Computed values

When LiCl₅ in Cm, monoclinic is calculated with r2SCAN+rVV10 shifted to the HSE06 gap, the calculated onset above band gap is 0.47 eV, the onset of direct absorption at 10 per μm is 3.94 eV, the direct absorption at 589 nm is 0.00 per μm and the efficiency of an ideal solar cell 0.5 μm thick by direct absorption is 0.5 %.

We ran r2SCAN+U+rVV10 shifted to the HSE06 gap on RbPbMnBr₅ in C2/c, monoclinic and found that its refractive index at 589 nm (nearly perpendicular to the bc plane) is 1.92, its refractive index at 589 nm (along b) is 1.95 and its refractive index at 589 nm (at 8° from c) is 1.97.

When Sc2CoRh5B2 in P4/mbm is calculated with DFT-r2SCAN, the energy of formation is -0.76 eV per atom.

We ran r2SCAN+U on K₃MnRe₂O₉ in P3̄m1, trigonal and found that its states at Fermi level with spin-orbit coupling is 0.19 per eV per atom.

When V₂Cr₃Ge in P6₃/mmc, hexagonal is calculated with DFT-r2SCAN, the mean Bader charge (V) is 0.83 e, the mean Bader charge (Cr) is -0.18 e and the mean Bader charge (Ge) is -1.13 e.

When Y₆AgTe₅ in C2/m, monoclinic is calculated with r2SCAN+rVV10, the elastic constant (C11) is 103 GPa, the elastic constant (C12) is 31.2 GPa, the elastic constant (C13) is 45.9 GPa, the elastic constant (C22) is 104 GPa, the elastic constant (C23) is 46.5 GPa and the elastic constant (C33) is 86.0 GPa.

When NaTiO(PO4) in P21/c is calculated with DFT-r2SCAN, the r2SCAN gap without the coupling is 3.61 eV.

We ran r2SCAN+U on Ca2TaWO6 in R3 and found that its electron mass (in the ab plane) is 1.8 m_e and its electron mass (along c) is 1.6 m_e.